Simulation summary

Within LAK on r2SCAN geometries, an O atom (bonded to 1 In, 2 Ga and 1 Zn; 3.53 Å from the defect) at an O vacancy holding one H (charge +1; as H on metal; the missing O was bonded to 1 In, 1 Ga and 1 Zn; nearest metals Ga at 1.7 Å, Zn at 2.1 Å, In at 2.3 Å, Zn at 2.8 Å and Zn at 3.0 Å) in InGaZnO4 in the amorphous state (remark: such values missed their lab check; a learned potential made the glass) is found to have a ¹⁷O quadrupole coupling C_Q (eQV_zz/h) of -3.25 MHz.